Within transition-state theory on rev-vdW-DF2//r²SCAN+rVV10, the etch step (*Si)(*SiH)2SiH + CF2(g) → (*Si)(*SiH)SiH-CF2-*SiH (CF2 inserting into the Si-Si chain bond) on H/Si(110) at a coverage of one H on every top-layer Si atom (1.25 nm² surface cell) (remark: r2SCAN+rVV10 missed its lab check on barriers) is found to have a base-10 logarithm of the reaction rate in s⁻¹ per unoccupied site, starting from the gaseous reactant at 1 Torr and 25 °C of -2.9, a base-10 logarithm of the reaction rate in s⁻¹ per unoccupied site, starting from the gaseous reactant at 1 Torr and 250 °C of -1.1, a base-10 logarithm of the reaction rate in s⁻¹ per unoccupied site, starting from the gaseous reactant at 1 Torr and 600 °C of -0.1 and a log10 of the rate constant in s⁻¹ for reaction from the adsorbed state at 25 °C of 5.4. Within transition-state theory on HSE06-D3(BJ)//r²SCAN+rVV10, the etch step (*O)3SiF + HF(g) → (*O)2SiF2 + *OH (HF breaking the Si-O back bond, with a neighbouring group of the surface as the proton's relay) on SiO2(101) (α-cristobalite) with a surface hydroxyl density of 4.9 nm⁻² in the form of single silanols (1.63 nm² surface cell) (remark: r2SCAN+rVV10 missed its lab check on barriers) is found to have a log10 of the rate per vacant site in s⁻¹ for barrier crossing from the gas phase, 1 Torr and 25 °C of -21.8, a log10 of the rate per vacant site in s⁻¹ for barrier crossing from the gas phase, 1 Torr and 250 °C of -11.9, a log10 of the rate per vacant site in s⁻¹ for barrier crossing from the gas phase, 1 Torr and 600 °C of -6.5, a log10 of the rate constant (s⁻¹) from the adsorbed state at 25 °C of -21.3, a log10 of the rate constant (s⁻¹) from the adsorbed state at 250 °C of -7.2 and a log10 of the rate constant (s⁻¹) from the adsorbed state at 600 °C of 0.3.